We ran r2SCAN meta-GGA on monoclinic TlH2F3 (C2/c) and found that its mean Bader charge (Tl) is 0.91 e, its mean Bader charge (H) is 0.74 e and its mean Bader charge (F) is -0.80 e.
When La4P3S (Cmmm) is calculated with r²SCAN+rVV10, the mean Bader charge (La) is 1.69 e, the mean Bader charge (P) is -1.77 e and the mean Bader charge (S) is -1.45 e.
We ran r²SCAN+rVV10 on rhombohedral CmHCl2 (R3m) and found that its mean Bader charge (Cm) is 1.93 e, its mean Bader charge (H) is -0.57 e and its mean Bader charge (Cl) is -0.68 e.
We ran r2SCAN meta-GGA on BaSr4Ca15 (P4/mmm) and found that its mean Bader charge (Ba) is 0.62 e, its mean Bader charge (Sr) is 0.85 e and its mean Bader charge (Ca) is -0.27 e.
We ran r2SCAN meta-GGA on La6NiIr2Pt (R3) and found that its mean Bader charge (La) is 1.19 e, its mean Bader charge (Ni) is -1.41 e, its mean Bader charge (Ir) is -1.97 e and its mean Bader charge (Pt) is -1.76 e.
We ran r2SCAN meta-GGA on trigonal ordered Ba0.25Ca0.75Al2 (P3m1) and found that its mean Bader charge (Ba) is 0.89 e, its mean Bader charge (Ca) is 1.29 e and its mean Bader charge (Al) is -0.59 e.
When NaMgCrF6 (P-31c) is calculated with r²SCAN+U, the mean Bader charge (Na) is 0.92 e, the mean Bader charge (Mg) is 1.79 e, the mean Bader charge (Cr) is 2.05 e and the mean Bader charge (F) is -0.79 e.
When orthorhombic CaNi5In7 (Imm2) is calculated with r2SCAN meta-GGA, the mean Bader charge (Ca) is 1.34 e, the mean Bader charge (Ni) is -0.38 e and the mean Bader charge (In) is 0.08 e.
When orthorhombic Hf2Fe2Al (Immm) is calculated with r2SCAN meta-GGA, the mean Bader charge (Hf) is 1.33 e, the mean Bader charge (Fe) is -1.73 e and the mean Bader charge (Al) is 0.81 e.
When orthorhombic RbDy2Cl7 (Pnma) is calculated with r²SCAN+rVV10, the mean Bader charge (Rb) is 0.89 e, the mean Bader charge (Dy) is 2.13 e and the mean Bader charge (Cl) is -0.73 e.
We ran r2SCAN meta-GGA on orthorhombic Mg3Ga2Al2 (Immm) and found that its mean Bader charge (Mg) is 1.50 e, its mean Bader charge (Ga) is -1.90 e and its mean Bader charge (Al) is -0.34 e.
We ran r2SCAN meta-GGA on trigonal LiAsTeO6 (P-31c) and found that its mean Bader charge (Li) is 0.93 e, its mean Bader charge (As) is 2.86 e, its mean Bader charge (Te) is 3.41 e and its mean Bader charge (O) is -1.20 e.
We ran r2SCAN meta-GGA on PtCu2Zn8 (Imm2) and found that its mean Bader charge (Pt) is -1.12 e, its mean Bader charge (Cu) is -0.25 e and its mean Bader charge (Zn) is 0.20 e.
When tetragonal La2Pt4Ge3P (P-4m2) is calculated with r2SCAN meta-GGA, the mean Bader charge (La) is 1.66 e, the mean Bader charge (Pt) is -0.98 e, the mean Bader charge (Ge) is 0.28 e and the mean Bader charge (P) is -0.24 e.
We ran r²SCAN+rVV10 on CsSbCl4 (C2/m) and found that its mean Bader charge (Cs) is 0.88 e, its mean Bader charge (Sb) is 1.70 e and its mean Bader charge (Cl) is -0.65 e.
When HfZrMoRh (P4mm) is calculated with r2SCAN meta-GGA, the mean Bader charge (Hf) is 1.32 e, the mean Bader charge (Zr) is 1.32 e, the mean Bader charge (Mo) is -1.12 e and the mean Bader charge (Rh) is -1.53 e.